First-principles data

Formula  Symmetry  System  Functional  Remark  Result
Si3H8* + Br* → SiH3SiH2SiH2* + HBr* on Si-terminated TaSi2(10-12)  -  -  rev-vdW-DF2  not checked against measurements  Δ_rE for separately adsorbed species 0.55 eV
dissociation of adsorbed NH into adsorbed H and N on Ru(10-11)  -  -  RPBE//rev-vdW-DF2  not checked against measurements  Δ_rE for separately adsorbed species -0.01 eV
bare W(110) slab  -  reaction C2H5O* + H2 → EtOH + H* at a full inhibitor layer of ethanol (bound by EtOH → C2H5O* + ½ H2; 6.7 per nm²), 1.48 nm² supercell  RPBE//r2SCAN+rVV10  r2SCAN+rVV10 missed its lab check on layers' densities and losses  reaction energy to the adsorbed products, relative to the separated reactants 0.22 eV; net reaction energy with reactants and products at infinite separation -0.66 eV; overall reaction energy, separated reactants to separated products (annealed surface) -0.81 eV; ΔE_des (gaseous product) -0.88 eV
the reaction Al(N(CH3)2)2(Cp)* → Al(N(CH3)2)2* + (Cp)* on Al/Co-terminated CoAl(110)  -  -  RPBE//rev-vdW-DF2  -  E_TS − E(gas-phase reactant) -0.82 eV
gas-phase dissociative electron attachment e⁻ + tBuSH → StBu + H⁻  -  parent molecule: tert-butanethiol  CCSD(T)//ωB97X-D3(BJ)  not checked against measurements  thermochemical threshold at 0 K 3.00 eV
arsenic dangling-bond site (2 Ga + 1 In back bonds) with extra F near the interface that Al2O3 forms with the (110) surface of In0.5Ga0.5As  -  0.6 Å beneath interface 1 in In0.5Ga0.5As, upper (110) In0.5Ga0.5As–Al2O3 interface  HSE06  one site in one model; the passivant doesn't stay bonded at the defect; the defect moves or rebonds away from this site  net magnetic moment (spin only) in charge state -2 0.00 μB; d(F–Al), shortest bond of the F atom, q = -2 1.789 Å; IAO partial charge on F (charge state -2) -0.57 e
monoclinic HfO2  P21/c  point defect H_{i}, global-minimum configuration found for each charge state  r²SCAN  not checked against measurements  V_rel (q = -1, E_F = VBM) 4.2 Å3; relaxation volume for q = -1, E_F at the CBM 3.3 Å3; rate of change of the formation energy with equibiaxial tensile strain in (001), charge -1, Fermi level at the top of the valence band -85 meV/%; strain sensitivity of the charged-state formation energy at the VBM, q = -1, uniaxial tensile stress along [100], signed per unit tensile strain -90 meV/%
self-trapped holes (a peroxide at charge +2) in amorphous In-Ga oxide (In:Ga = 1:1)  -  on atoms within a few Å of an O site at the top of the valence band, originally bonded to In at 2.04 Å, In at 2.10 Å, In at 2.11 Å  HSE06  a learned potential made the glass; not checked against measurements, and a related check on crystals missed; one site in one model  (0/2+) defect level below the bottom of the conduction band 1.59 eV; (0/2+) defect level above the top of the valence band 0.96 eV
zinc-blende GaAs  -  point defect Sb_{Ga}, q = +1, 1 unpaired spin, defect density 1e20 cm⁻³, without phonon-carrier scattering  r2SCAN + T-matrix and Boltzmann transport  this method missed its lab check on dopants that give free carriers; the defect's scattering is probably a little low; leaves out scattering by the defect's spin or reorientation  relative reduction in κ_ph (300 K) 54 %; additional thermal resistivity at 300 K 27 m K/kW
gaseous WCl5(NMe2)  -  -  PBE0-D3(BJ)  -  d_min(W-Cl), central atom to ligand 2.304 Å; longest center-to-ligand W-Cl distance 2.319 Å; interatomic distance between the central tungsten atom and the nitrogen atom of the ligand 1.934 Å; IAO charge on the central W 1.40 e; q_Bader(W), central atom 2.62 e
gas-phase reaction AsH2(OMe) → AsH + MeOH  -  -  transition-state theory on CCSD(T)//PBE0-D3(BJ)  not checked against measurements; the products need a change of spin  log10 of the first-order rate coefficient at the high-pressure limit, in s⁻¹, at 200 °C -9.8; log10 of the first-order rate coefficient at the high-pressure limit, in s⁻¹, at 300 °C -5.7; log10 of the first-order rate coefficient at the high-pressure limit, in s⁻¹, at 400 °C -2.8
fcc Cu Σ3(112)[1-10] symmetrical tilt grain boundary with Ag solute  -  1 solute atom per 0.63 nm²  r²SCAN  this method missed its lab check  ΔE_seg for the most stable segregation site, bulk Cu substitutional reference (negative = attractive) -0.27 eV
P63mc GaN containing 2.7×10²¹ cm⁻³ of Ge_Ga substitutional defects (6.25% of Ga sites)  -  periodically repeated neutral dopants, lattice constants fixed at the undoped r2SCAN values  r²SCAN  not checked against measurements  average linear lattice strain if the cell were allowed to relax 0.366 %; lattice strain Δc/c₀ at zero stress 0.501 %; fractional change in lattice spacing normal to c if the supercell were relaxed 0.298 %; ratio of linear lattice strain to dopant concentration, ε/N 1.33 Å3; theoretical band gap change due to dopant-induced lattice strain alone -0.080 eV
short-circuited Ir/KNbO3/Ir heterostructure (tetragonal P4mm film, all layers (001)-oriented)  -  17 cation planes thick, ending in NbO2, fcc Ir strained to fit the film, abrupt single-domain model  PBEsol with a finer k-mesh on r2SCAN+rVV10 geometries  the same calculation in HSE06 missed its lab check; sensitive to the k-mesh; carriers spilled into the film in r2SCAN+rVV10, so barriers and fields reflect a pinned band edge, not the interface  electron SBH at the interface on the tail side of the polarization vector 0.14 eV; electron injection barrier at the electrode to which the polarization points -0.38 eV; hole injection barrier at the electrode from which the polarization points away 1.40 eV; p-type SBH (polarization into the interface) 1.93 eV
lone Re atom on a one-layer-thick, defect-free h-BN membrane without a substrate  -  -  r2SCAN+rVV10  this method missed its lab check  energy relative to bulk Re at its deepest site 7.74 eV; saddle-point energy for Re permeation through the sheet, relative to bulk Re 12.50 eV
amorphous In-Ga oxide (In:Ga = 3:1)  -  O atom (of a hydroxyl; neighbours Ga at 1.92 Å (which has 5 O), In at 2.14 Å (6 O), In at 2.25 Å (6 O); H at 1.021 Å; 1.02 Å from the defect) at interstitial H (charge +1; as a hydroxyl; nearest metals Ga at 2.4 Å, In at 2.5 Å, Ga at 2.5 Å, In at 2.5 Å and In at 2.6 Å)  HSE06 on r2SCAN geometries  such values missed their lab check; a learned potential made the glass; the structure isn't a minimum in HSE06  ¹⁷O C_Q -3.69 MHz; EFG asymmetry parameter η 0.17
amorphous SiO2 with a surface OH density of 4.1 nm⁻²  -  etch step (*O)3SiF + COF2(g) → (*O)2SiF2 + *OCOF (COF2 breaking the Si-O back bond), Si center, neighbors before reaction F (1.58 Å), O (1.60 Å), O (1.61 Å) and O (1.63 Å), scission of the 1.63 Å bond, 1.45 nm² cell  r2SCAN+rVV10  one patch of a glass that a learned potential made; one site of one small amorphous model; the reference surface relaxed to a lower form; the surface is metastable, as it has a lower form  change Δp in the outward component of the cell's electric dipole moment from the starting surface to the final state with products adsorbed -0.09 e Å
amorphous InGaZnO_x (In/Ga/Zn molar ratio 1/2/1)  -  O atom (bonded to 2 In, 1 Ga and 1 Zn; 3.13 Å from the defect) at an O vacancy (charge +2; the missing O was bonded to 1 In and 2 Ga; nearest metals In at 1.8 Å, Ga at 2.1 Å, Ga at 2.9 Å, Zn at 3.2 Å and Ga at 3.3 Å)  LAK on r2SCAN geometries  such values missed their lab check; a learned potential made the glass  ¹⁷O C_Q 2.09 MHz
bond scission step MoNCl4* → MoCl4* + N* on the Mo/N-terminated (001) facet of β-Mo2N  -  -  RPBE//rev-vdW-DF2  the program warned about an electronic state; a much lower path may exist  activation energy (E_a) relative to the adsorbed reactant state 1.94 eV
Pd2Si  P-62m  no deviation from stoichiometry  r2SCAN + transition-state theory with r2SCAN vibrations  this method missed its lab check on diffusion in compounds; the crystal distorts easily, so it may depend on the cell; a lower path may exist  activation energy for net-transport (non-tracer) diffusion of Si along the c axis at 300 °C 0.55 eV; activation volume ΔV* of the net-transport diffusion coefficient of Si along c (not the tracer coefficient) -0.02 atomic volumes
gas-phase ion-pair formation e⁻ + ZrCl2(NEtMe) → ZrCl2⁻ + NEtMe⁺ (rearranged) + e⁻  -  -  PBE0-D3(BJ)//ωB97X-D3(BJ)  not checked against measurements  thermochemical threshold at 0 K 8.01 eV
a-InGaZnO4 (cooling rate 270 K/ps)  -  O atom (bonded to 1 In, 2 Ga and 1 Zn; 3.79 Å from the defect) at an O vacancy (charge +2; the missing O was bonded to 2 In and 1 Ga; nearest metals Ga at 2.1 Å, In at 2.4 Å, In at 2.8 Å, Ga at 3.5 Å and In at 3.8 Å)  r²SCAN  such values missed their lab check; a learned potential made the glass; includes a lasting rearrangement of the glass  ¹⁷O C_Q -2.49 MHz; EFG asymmetry parameter η 0.54
SiO2 on 4H-SiC(0001) and (000-1) (model 3)  -  C atom (bonded to 3 Si at 1.78 to 1.79 Å; 3.1 Å from the defect's centre; 0.8 Å into the 4H-SiC from the interface at the C face (000-1) of 4H-SiC) at a C dangling bond (backed by three Si) with added F (charge -2; 0.1 Å into the 4H-SiC from the interface at the C face (000-1) of 4H-SiC) in a stack  PBEsol ΔSCF on HSE06 geometries  atoms' shifts narrowly missed their lab check; one small model of the interface  C 1s XPS chemical shift from the mean binding energy in the defect-free 4H-SiC interior -2.36 eV; initial-state component of the C 1s binding-energy shift, referenced to the average peak position inside pristine 4H-SiC -2.33 eV; C 1s final-state shift with respect to the mean line in the interior of pristine 4H-SiC -0.03 eV
reaction RuSi(s) + RuCl4(g) → 2 Ru(s) + SiCl4(g)  -  -  rev-vdW-DF2  this method missed its lab check, putting depositions too far uphill  ΔE_rxn (electronic) -3.69 eV; Gibbs free energy of reaction at 200 °C and 1 bar partial pressure of each gas -3.50 eV; Gibbs free energy of reaction at 300 °C and 1 bar partial pressure of each gas -3.47 eV; Gibbs free energy of reaction at 400 °C and 1 bar partial pressure of each gas -3.43 eV